Computed values

According to r2SCAN+rVV10, AcSCl (space group Pnma, orthorhombic) has a bulk modulus B0 of 60 GPa.